Computed values

crystal & symmetry & case & functional & remark & result & lab value \\
\hline
InGa$_3$Al$_2$P$_2$As$_4$ & P1 & neutral Al-site vacancy (site 1 of 4), 24-atom cell & PBEsol & - & mean outward NN displacement Δr around the defect -0.268 angstrom; maximum atomic displacement in the host lattice 0.527 angstrom & - \\
SrCuP & P6$_3$/mmc & neutral Cu-site vacancy, 24-atom cell, from the pure elements & PBE & doubtful: it includes the strain energy of another functional's geometry & ΔE$_f$ 0.6 eV & - \\
B2 CoAl & Pm-3m & - & PBE & - & bulk modulus 180 GPa & bulk modulus = 162 GPa (CsCl type) \\
Ni$_2$InBi & Pmn2$_1$ & (100) facet, 8.0 Å film & PBEsol & - & DOS within ~0.2 eV of E$_F$ 0.649 states/eV per atom & - \\